DFT results

Formula; Symmetry; Functional; Remark; Result
SnBeSe2; P63mc; DFT (LDA); -; lowest zone-center optical phonon frequency (negative if imaginary) 26.84 cm-1
In3GaAlN5; R3m; evGW0@r²SCAN; -; theoretical direct band gap 0.971 eV
GaAl5Sb6; C222; DFT-PBEsol; -; average volume per atom 29.1 Å3/atom
Ti4Ni4In2BiSb; I-4; vdW-DF3-opt2; doubtful; electron effective mass 0.74 m_e